Crystal & Space group & System & Functional & Remark & Activation energy of diffusion with equilibrium vacancies, Ru-rich [eV] & Activation energy of diffusion with equilibrium vacancies, Si-rich [eV] \\
\hline
RuSi & Pm-3m & W migration by the vacancy mechanism, on Ru's site, paired with a vacancy of Ru, rich limits set by the pure elements or spontaneous vacancies, ignoring other compounds & RPBE on r²SCAN geometries & the same calculation in r2SCAN missed its lab check; may not be converged with the cell's size; diffusion in real samples may be far faster & 4.58 & 4.11 \\